First-principles data

a single In adatom on unpassivated Ti-terminated TiN(111) was studied in rev-vdW-DF2 (remark: the program warned about an electronic state), where its distance to the nearest Ti atom (at the easiest hop's saddle) equals 2.82 Å, its height above the clean surface's outermost atom (at the easiest hop's saddle) equals 2.35 Å, its Bader charge (at the easiest hop's saddle) equals -0.29 e and its magnitude of its Hirshfeld spin moment (at the easiest hop's saddle) equals 0.05 μB.